Computed values

Task: estimate the HSE06 on r2SCAN geometries result for 4H-SiC (P63mc) with Pb on 6.25% of the C sites (3.0×10²¹ cm⁻³) (periodic array of neutral dopants, site beside 4 Si (hexagonal), at the undoped r2SCAN lattice, site symmetry 3m, no spin-orbit coupling) (remark: not checked against measurements; the structure may be peculiar to so small a cell; another form is close in energy, and other methods may prefer it; the doped cell is a semimetal; the conduction band edge is ill-defined).
Answer: change in energy on doping of the fourth-lowest level of the split conduction band edge 0.356 eV, spectral weight of the 4th-lowest sublevel of the split conduction band minimum 12 %, shift on doping of the fifth-lowest level into which the conduction band edge splits 0.676 eV and spectral weight of the fifth-lowest level into which the conduction band edge splits 13 %